Relaxed structures from a DFT study of randomly placed Al atoms on Si sites in NiSi (Pnma); 12.0 per 100 lattice sites, or 24% of the Si sites

They can include metastable forms, forms that only their symmetry keeps from distorting, and reference structures, such as a clean host or a free molecule. Many lattices were held, and may come from another functional. Learned potentials proposed many of the starting structures, and made any amorphous part.

A periodic cell (23 Al, 96 Ni and 73 Si atoms), relaxed in PBEsol with the lattice free:
192
Lattice="-0.0057 6.4337 -11.3475 -10.5299 -6.4303 -5.6769 -10.5306 6.4371 5.6704" pbc="T T T"
Ni -10.542 -0.835 -15.266
Si -12.209 0.85 -14.646
Si -8.943 2.445 -13.688
Al -14.105 2.463 -13.613
Ni -10.491 0.706 -13.186
Ni -15.802 4.091 -13.085
Ni -5.286 4.103 -13.08
Ni -10.452 4.215 -13.112
Ni -7.866 0.87 -12.483
Ni -13.105 0.654 -12.415
Ni -7.883 4.058 -12.401
Ni -13.134 4.244 -12.363
Al -11.542 2.462 -11.898
Si -6.219 2.406 -11.827
Si -16.802 5.658 -11.768
Si -11.461 -0.793 -11.741
Si -6.21 5.6 -11.674
Si -11.491 5.679 -11.682
Si -9.571 -2.412 -10.878
Si -14.847 0.792 -10.945
Al -9.599 0.863 -10.901
Si -14.805 4.041 -10.88
Si -9.599 4.026 -10.872
Si -4.313 4.03 -10.898
Ni -13.177 -0.79 -10.265
Ni -13.281 2.328 -10.326
Ni -7.87 2.481 -10.258
Ni -18.49 5.648 -10.258
Ni -2.649 5.619 -10.251
Ni -13.256 5.752 -10.288
Ni -8.032 -0.754 -10.247
Ni -7.931 5.577 -10.227
Ni -10.589 -4.087 -9.611
Ni -15.871 2.432 -9.622
Ni -5.285 2.367 -9.595
Ni -15.933 5.542 -9.565
Ni -10.512 5.725 -9.566
Ni -5.302 5.677 -9.562
Ni -10.633 -0.844 -9.545
Ni -10.556 2.481 -9.539
Si -6.952 0.783 -8.955
Si -12.165 0.879 -8.958
Si -1.653 4.011 -8.961
Al -12.24 4.057 -9.014
Si -17.451 7.283 -8.981
Si -6.953 7.267 -8.955
Si -12.211 -2.468 -8.91
Si -17.515 3.974 -8.896
Si -6.882 4.022 -8.89
Si -12.218 7.26 -8.949
Si -14.038 -0.778 -8.13
Si -8.894 -0.788 -8.085
Si -3.605 2.407 -8.061
Si -8.834 2.457 -8.07
Si -19.366 5.641 -8.071
Si -3.569 5.648 -8.118
Si -14.157 5.67 -8.14
Al -14.119 8.895 -8.051
Al -8.891 8.877 -8.075
Al -14.159 2.407 -7.976
Si -8.857 5.645 -8.032
Ni -10.395 -2.468 -7.528
Ni -15.721 0.612 -7.45
Ni -5.196 0.727 -7.459
Ni -10.462 0.926 -7.464
Ni -5.105 4.041 -7.52
Ni -15.739 4.127 -7.473
Ni -5.213 7.213 -7.481
Ni -15.762 7.253 -7.498
Ni -10.494 4.028 -7.412
Ni -10.536 7.207 -7.434
Ni -10.517 10.477 -7.373
Ni -7.872 -2.416 -6.76
Ni -13.156 -2.295 -6.759
Ni -7.899 0.784 -6.766
Ni -7.898 4.042 -6.775
Ni -2.573 4.056 -6.757
Ni -13.081 0.725 -6.711
Ni -18.441 4.114 -6.713
Ni -13.146 4.189 -6.701
Ni -13.089 7.131 -6.727
Ni -7.851 7.228 -6.746
Ni -7.77 10.401 -6.654
Ni -13.102 10.591 -6.682
Al -11.562 -4.014 -6.177
Al -16.773 2.386 -6.232
Al -6.224 2.447 -6.168
Si -6.194 8.796 -6.157
Si -11.552 8.86 -6.183
Al -11.416 -0.831 -6.135
Si -6.241 -0.813 -6.146
Si -11.57 2.455 -6.125
Si -11.459 5.607 -6.077
Al -6.206 5.574 -6.12
Al -16.785 5.681 -6.07
Si -11.418 12.068 -6.067
Si -14.903 -2.462 -5.301
Si -9.564 -2.427 -5.268
Si -14.804 7.252 -5.292
Si -9.585 7.265 -5.284
Si -9.572 -5.601 -5.227
Si -14.776 0.764 -5.245
Si -4.365 0.833 -5.221
Si -9.593 0.869 -5.23
Si -14.904 4.05 -5.236
Si -4.247 3.995 -5.219
Si -9.526 10.39 -5.224
Al -9.55 4.005 -5.119
Ni -18.554 2.331 -4.666
Ni -7.967 -3.992 -4.581
Ni -13.228 -3.917 -4.566
Ni -13.302 -0.987 -4.619
Ni -7.924 -0.747 -4.628
Ni -7.912 2.313 -4.556
Ni -2.645 2.356 -4.609
Ni -13.262 2.511 -4.645
Ni -13.201 5.622 -4.567
Ni -7.953 5.744 -4.586
Ni -7.896 8.762 -4.608
Ni -13.215 8.871 -4.624
Ni -5.316 -0.903 -3.956
Ni -10.562 -3.984 -3.869
Ni -15.876 -0.805 -3.9
Ni -10.485 -0.819 -3.928
Ni -15.769 2.33 -3.917
Ni -10.629 2.351 -3.873
Ni -5.312 2.454 -3.878
Ni -5.247 5.611 -3.916
Ni -15.756 5.73 -3.889
Ni -10.652 5.761 -3.895
Ni -10.613 8.811 -3.942
Al -12.255 0.726 -3.378
Al -17.428 4.009 -3.389
Si -7.013 -2.371 -3.251
Si -6.861 0.795 -3.252
Si -17.48 0.856 -3.294
Si -12.173 3.996 -3.303
Si -6.969 4.046 -3.331
Si -12.272 7.281 -3.264
Si -12.163 -2.353 -3.226
Si -1.681 0.767 -3.225
Si -6.885 7.219 -3.232
Si -3.58 -0.894 -2.485
Si -8.805 -0.77 -2.456
Si -8.91 5.644 -2.49
Si -14.182 -0.79 -2.432
Si -19.393 2.368 -2.438
Si -14.126 2.377 -2.379
Si -14.076 5.607 -2.391
Al -8.86 2.406 -2.275
Al -8.88 8.795 -2.295
Al -3.629 2.371 -2.247
Ni -5.199 0.562 -1.774
Ni -10.481 0.663 -1.757
Ni -15.812 0.819 -1.776
Ni -15.702 4.049 -1.765
Ni -10.543 4.111 -1.764
Ni -5.235 4.224 -1.818
Ni -10.574 7.168 -1.758
Ni -10.532 10.517 -1.751
Ni -2.59 0.573 -1.05
Ni -13.154 0.743 -1.103
Ni -13.097 3.999 -1.084
Ni -7.894 4.227 -1.072
Ni -7.86 7.031 -1.065
Ni -13.149 7.254 -1.075
Ni -7.802 0.63 -1.046
Ni -18.358 0.901 -1.027
Al -6.246 2.418 -0.658
Si -11.47 2.348 -0.562
Si -16.771 2.497 -0.451
Si -11.49 8.851 -0.479
Si -11.531 5.628 -0.391
Si -6.206 5.623 -0.359
Si -9.495 0.795 0.391
Si -4.264 0.833 0.43
Si -14.752 3.966 0.434
Si -9.582 7.2 0.372
Al -14.941 0.865 0.504
Si -9.574 4.03 0.466
Ni -13.14 2.332 0.976
Ni -7.93 2.424 1.008
Ni -13.27 5.735 1.015
Ni -7.917 5.636 1.093
Ni -10.562 2.321 1.655
Ni -5.311 2.387 1.735
Ni -10.554 5.697 1.734
Ni -15.946 2.6 1.776
Al -12.156 4.02 2.305
Si -6.918 3.979 2.385
Al -8.8 5.585 3.336
Ni -10.47 7.198 3.902

A periodic cell (23 Al, 96 Ni and 73 Si atoms), relaxed in PBEsol with the lattice free:
192
Lattice="0.0041 -0.0032 -11.3153 -10.5574 -9.6541 0.0008 -10.558 9.6548 0.0066" pbc="T T T"
Si -14.872 -2.361 -10.972
Si -20.117 0.783 -10.965
Si -9.58 -2.405 -10.894
Si -4.326 -2.4 -10.85
Si -4.336 0.748 -10.939
Si -9.587 0.78 -10.903
Si -14.88 4.049 -10.873
Si -9.551 4.003 -10.855
Al -14.91 0.774 -10.828
Al -9.632 7.325 -10.809
Al -9.6 -5.652 -10.744
Al -14.862 -5.624 -10.676
Ni -13.276 -3.854 -10.366
Ni -13.262 -0.849 -10.306
Ni -2.722 2.188 -10.255
Ni -18.467 2.301 -10.254
Ni -13.335 2.445 -10.309
Ni -7.982 5.672 -10.329
Ni -7.908 -3.929 -10.219
Ni -7.934 -0.795 -10.239
Ni -2.677 -0.774 -10.217
Ni -18.484 -0.69 -10.211
Ni -7.938 2.244 -10.237
Ni -13.301 5.677 -10.246
Ni -15.936 -3.776 -9.601
Ni -10.515 -0.81 -9.59
Ni -10.46 2.371 -9.559
Ni -15.935 2.501 -9.567
Ni -10.578 -7.473 -9.53
Ni -5.324 -4.029 -9.528
Ni -10.533 -3.872 -9.513
Ni -15.933 -0.938 -9.512
Ni -5.295 -0.776 -9.549
Ni -5.321 2.185 -9.503
Ni -10.586 5.575 -9.514
Ni -10.629 9.042 -9.5
Al -12.193 -5.645 -9.166
Al -6.895 4.028 -9.05
Si -7.018 -5.63 -8.965
Al -12.226 0.809 -8.98
Si -12.175 7.209 -8.964
Si -17.624 -2.415 -8.936
Si -6.924 -2.376 -8.879
Al -12.225 -2.348 -8.891
Si -17.436 0.812 -8.888
Al -12.215 3.97 -8.938
Si -6.948 0.738 -8.817
Si -1.719 0.829 -8.815
Si -8.907 -7.306 -8.07
Al -14.129 -4.003 -8.064
Si -8.91 -0.778 -8.059
Si -3.516 -0.802 -8.051
Si -14.17 2.376 -8.099
Si -8.915 5.606 -8.078
Si -8.853 -4.005 -8.012
Si -14.186 -0.793 -8.05
Si -19.416 -0.72 -8.021
Si -8.757 2.359 -8.015
Si -3.629 2.433 -8.04
Si -14.188 5.583 -7.992
Ni -10.488 -5.639 -7.456
Ni -5.177 -2.297 -7.456
Ni -15.831 3.915 -7.48
Ni -5.197 4.06 -7.485
Ni -10.467 7.339 -7.492
Ni -15.869 -2.393 -7.413
Ni -10.459 -2.378 -7.365
Ni -5.163 0.654 -7.394
Ni -15.792 0.841 -7.401
Ni -10.474 0.876 -7.361
Ni -10.396 3.831 -7.424
Ni -10.541 -8.876 -7.349
Ni -7.914 -5.724 -6.769
Ni -18.439 -2.434 -6.758
Ni -13.167 7.235 -6.757
Ni -13.081 -5.725 -6.744
Ni -13.129 -2.32 -6.675
Ni -7.912 -2.314 -6.719
Ni -7.903 0.69 -6.665
Ni -13.16 0.817 -6.688
Ni -2.584 0.833 -6.658
Ni -18.398 0.861 -6.69
Ni -13.212 3.942 -6.741
Ni -7.894 4.075 -6.736
Si -11.566 -4.027 -6.203
Al -6.284 -4.006 -6.197
Al -6.221 2.396 -6.16
Al -11.518 5.56 -6.227
Si -0.963 -0.854 -6.062
Si -16.788 -0.791 -6.096
Si -11.51 -0.751 -6.084
Si -11.544 2.438 -6.057
Si -6.239 5.59 -6.145
Si -11.489 -7.222 -6.049
Si -6.22 -0.826 -6.04
Si -16.793 2.436 -6.027
Si -9.599 -5.6 -5.274
Si -14.896 -2.471 -5.282
Si -4.321 -2.5 -5.262
Si -9.587 7.163 -5.286
Al -14.857 -5.558 -5.178
Si -9.611 -2.435 -5.224
Si -9.607 0.812 -5.151
Si -4.287 0.806 -5.159
Al -14.936 4.065 -5.182
Si -9.572 4.06 -5.222
Al -14.846 0.82 -5.052
Al -20.165 0.818 -5.043
Ni -13.236 -7.195 -4.571
Ni -8.007 -4.012 -4.57
Ni -13.156 -3.925 -4.606
Ni -13.241 -0.97 -4.603
Ni -18.495 -0.913 -4.631
Ni -2.733 -0.941 -4.641
Ni -7.959 -0.833 -4.563
Ni -7.971 2.427 -4.572
Ni -13.213 2.573 -4.575
Ni -7.937 5.615 -4.594
Ni -7.952 -7.111 -4.548
Ni -13.224 5.643 -4.528
Ni -10.588 -4.036 -3.922
Ni -15.971 -3.902 -3.882
Ni -15.939 -0.967 -3.898
Ni -10.55 -0.864 -3.888
Ni -5.332 -0.873 -3.893
Ni -10.544 2.48 -3.904
Ni -10.594 5.651 -3.88
Ni -10.596 8.634 -3.925
Ni -10.615 -7.034 -3.847
Ni -5.326 -3.921 -3.805
Ni -5.306 2.36 -3.826
Ni -16 2.471 -3.792
Si -17.538 0.781 -3.389
Al -12.234 0.806 -3.384
Al -1.624 0.758 -3.364
Si -6.941 0.797 -3.303
Si -6.908 4.019 -3.27
Si -12.294 -5.574 -3.227
Si -6.945 -5.536 -3.237
Si -17.588 -2.459 -3.21
Si -12.204 -2.408 -3.214
Si -6.982 -2.425 -3.241
Si -12.207 4.05 -3.216
Si -12.252 7.208 -3.214
Si -19.394 -0.86 -2.486
Si -14.175 -0.794 -2.452
Si -3.609 -0.82 -2.462
Si -8.871 -4.021 -2.368
Si -8.894 -0.784 -2.378
Si -14.196 2.377 -2.434
Si -8.816 2.414 -2.417
Si -3.573 2.428 -2.353
Si -8.943 -7.2 -2.349
Al -14.201 -4 -2.303
Si -14.136 5.644 -2.319
Al -8.943 5.617 -2.187
Ni -10.402 -9.012 -1.85
Ni -10.521 -5.493 -1.771
Ni -15.847 -2.317 -1.756
Ni -15.862 0.763 -1.833
Ni -5.25 0.761 -1.777
Ni -10.476 0.89 -1.754
Ni -10.551 7.431 -1.758
Ni -10.493 -2.433 -1.745
Ni -5.25 -2.397 -1.728
Ni -10.513 3.796 -1.739
Ni -5.278 3.941 -1.727
Ni -15.795 4.065 -1.737
Ni -7.851 -5.631 -1.058
Ni -7.877 -2.381 -1.059
Ni -13.095 -2.275 -1.072
Ni -2.644 -2.316 -1.055
Ni -2.666 0.708 -1.101
Ni -18.418 0.775 -1.146
Ni -13.166 0.792 -1.101
Ni -7.859 0.793 -1.086
Ni -13.208 3.945 -1.069
Ni -13.13 -5.662 -1.013
Ni -18.379 -2.276 -1.038
Ni -7.81 3.885 -0.993
Al -11.502 -7.321 -0.541
Si -16.795 2.399 -0.479
Al -11.514 5.61 -0.525
Si -6.251 5.641 -0.485
Si -11.534 -4.008 -0.383
Si -6.25 -4.007 -0.419
Si -16.793 -0.76 -0.398
Si -6.235 -0.805 -0.422
Si -11.498 -0.735 -0.444
Si -0.983 -0.735 -0.4
Si -6.197 2.349 -0.372
Si -11.562 2.37 -0.343

A periodic cell (23 Al, 96 Ni and 73 Si atoms), relaxed in PBEsol with the lattice free:
192
Lattice="5.3221 0.0025 -11.4048 10.6468 6.3543 5.7018 5.3107 -12.6875 -0.002" pbc="T T T"
Si 6.314 -2.347 -11.022
Ni 7.83 -6.989 -10.355
Ni 8.048 -0.884 -10.383
Ni 7.974 -3.965 -10.277
Ni 10.636 -7.077 -9.651
Ni 10.576 -10.277 -9.611
Ni 10.65 -3.959 -9.577
Ni 5.158 -0.963 -9.627
Al 14.368 -8.667 -9.083
Al 8.904 -8.674 -9.021
Si 8.973 -5.584 -8.963
Si 8.879 0.75 -8.991
Si 8.99 -2.385 -8.949
Si 12.33 -7.155 -8.19
Si 7.034 -3.922 -8.159
Al 12.405 -10.265 -8.089
Si 6.982 -7.09 -8.097
Al 6.958 -0.87 -8.106
Si 12.284 -0.779 -8.126
Si 12.388 -3.927 -8.027
Ni 10.775 -8.648 -7.549
Ni 16.06 -8.634 -7.457
Ni 16.044 -5.64 -7.475
Ni 10.701 -5.523 -7.486
Ni 5.306 -2.575 -7.474
Ni 10.698 -2.409 -7.474
Ni 5.422 0.843 -7.547
Ni 10.636 0.787 -7.481
Ni 7.818 -8.748 -6.788
Ni 13.266 -5.671 -6.772
Ni 8 -5.45 -6.772
Ni 13.381 -2.244 -6.81
Ni 13.306 0.82 -6.802
Ni 13.318 3.959 -6.797
Ni 13.408 -8.552 -6.727
Ni 8.076 -2.466 -6.732
Ni 8.12 0.733 -6.73
Al 9.649 -10.234 -6.216
Al 9.571 -7.208 -6.154
Al 14.939 -3.984 -6.158
Al 4.353 -0.779 -6.233
Si 15.039 -0.747 -6.154
Si 9.631 2.452 -6.2
Si 14.999 5.56 -6.183
Si 15.02 -7.088 -6.071
Si 9.713 -3.99 -6.07
Si 9.688 -0.852 -6.115
Si 14.935 2.413 -6.066
Si 6.324 0.828 -5.356
Si 6.149 -8.759 -5.267
Si 11.636 -8.726 -5.347
Si 6.367 -5.565 -5.253
Si 11.519 -5.622 -5.271
Si 16.927 -5.576 -5.315
Si 6.266 -2.366 -5.288
Si 11.545 0.811 -5.34
Si 16.914 0.914 -5.316
Si 11.643 3.974 -5.257
Al 11.708 -2.362 -5.164
Si 16.933 -2.376 -5.2
Ni 2.616 -0.787 -4.671
Ni 13.307 -0.551 -4.67
Ni 7.916 -10.195 -4.603
Ni 7.783 -7.324 -4.623
Ni 13.273 -7.086 -4.595
Ni 18.591 -7.091 -4.614
Ni 13.183 -4.21 -4.614
Ni 18.534 -4.093 -4.617
Ni 7.949 -3.86 -4.617
Ni 7.949 -0.823 -4.621
Ni 13.208 2.319 -4.63
Ni 7.97 2.41 -4.623
Ni 10.572 2.385 -3.956
Ni 10.658 -10.282 -3.916
Ni 10.67 -7.247 -3.919
Ni 5.269 -7.066 -3.918
Ni 15.974 -7.132 -3.909
Ni 5.393 -4.023 -3.919
Ni 10.587 -4.031 -3.886
Ni 15.971 -4.047 -3.914
Ni 5.358 -0.723 -3.95
Ni 10.571 -0.675 -3.929
Ni 15.959 -0.674 -3.948
Ni 15.923 2.468 -3.933
Al 14.26 -2.402 -3.474
Al 8.917 -5.674 -3.351
Al 3.681 -2.41 -3.361
Si 3.638 0.797 -3.382
Si 8.969 -8.704 -3.263
Si 14.289 -8.696 -3.264
Si 8.918 0.807 -3.251
Si 14.195 3.922 -3.252
Si 14.306 -5.552 -3.248
Si 19.654 -5.532 -3.242
Si 9.026 -2.358 -3.245
Si 14.32 0.851 -3.241
Si 7.023 -10.349 -2.464
Si 12.398 -0.765 -2.486
Si 6.922 -7.192 -2.37
Si 12.363 -7.161 -2.443
Si 17.696 -7.1 -2.368
Si 12.305 -3.988 -2.396
Si 17.618 -3.972 -2.424
Si 7.119 -3.949 -2.426
Al 1.676 -0.809 -2.351
Si 7.004 -0.811 -2.439
Si 7.005 2.443 -2.377
Si 12.263 2.379 -2.439
Ni 10.808 -2.29 -1.895
Ni 10.743 0.742 -1.866
Ni 5.397 -8.87 -1.767
Ni 10.655 -8.65 -1.76
Ni 10.738 -5.679 -1.809
Ni 15.981 -5.584 -1.775
Ni 5.434 -5.407 -1.778
Ni 5.427 -2.449 -1.755
Ni 15.958 -2.345 -1.773
Ni 5.348 0.798 -1.819
Ni 16.021 0.881 -1.756
Ni 10.732 4.06 -1.811
Ni 8.017 -8.76 -1.053
Ni 13.329 -8.656 -1.072
Ni 7.963 -5.587 -1.077
Ni 13.369 -5.603 -1.09
Ni 18.618 -5.484 -1.111
Ni 13.37 -2.364 -1.106
Ni 7.948 -2.346 -1.066
Ni 7.934 0.783 -1.122
Ni 2.805 0.891 -1.106
Ni 13.351 0.851 -1.112
Ni 13.296 3.878 -1.072
Ni 2.714 -5.281 -1.028
Ni 2.74 -2.535 -1.03
Si 4.316 -0.837 -0.558
Al 4.279 -7.147 -0.534
Al 9.681 -3.927 -0.523
Al 9.665 2.372 -0.506
Si 9.714 -10.277 -0.427
Si 15.006 -7.172 -0.395
Si 9.633 -7.091 -0.395
Si 14.958 -3.962 -0.445
Al 9.654 -0.812 -0.424
Si 14.966 -0.744 -0.447
Si 4.421 -3.942 -0.339
Si 14.986 2.369 -0.314
Si 11.601 -5.538 0.334
Si 11.56 0.764 0.346
Si 6.269 -5.515 0.413
Si 6.257 0.763 0.351
Al 6.317 -11.965 0.497
Si 6.307 -8.753 0.48
Al 16.918 -5.548 0.491
Si 6.294 -2.363 0.468
Si 11.647 3.979 0.482
Al 11.589 -8.697 0.567
Al 11.694 -2.33 0.591
Ni 7.986 -10.331 1.033
Ni 7.883 -7.032 1.033
Ni 13.256 -4.137 1.046
Ni 13.185 2.247 1.035
Ni 13.291 -7.035 1.087
Ni 7.922 -3.958 1.138
Ni 7.871 -0.764 1.113
Ni 13.309 -0.526 1.067
Ni 7.907 2.27 1.076
Ni 15.831 -7.22 1.811
Ni 10.613 -6.917 1.794
Ni 10.566 -4.121 1.833
Ni 15.878 -3.936 1.799
Ni 5.27 -0.751 1.756
Ni 5.258 2.181 1.781
Ni 10.584 2.346 1.765
Ni 10.584 -0.617 1.864
Si 8.898 3.91 2.34
Si 9.059 -2.35 2.354
Al 14.2 -2.341 2.362
Si 8.897 -5.557 2.496
Si 14.312 -5.53 2.455
Si 8.915 0.803 2.451
Si 14.316 0.882 2.52
Si 12.37 -7.114 3.243
Si 12.306 2.439 3.212
Si 12.286 -3.976 3.256
Si 6.954 2.381 3.251
Al 12.366 -0.693 3.448
Ni 15.961 -5.435 3.935
Ni 10.687 -2.349 3.922
Ni 10.574 3.871 3.919
Ni 10.62 0.945 3.958
Ni 13.354 -5.524 4.618
Ni 13.276 -2.547 4.704
Si 14.988 -3.933 5.375
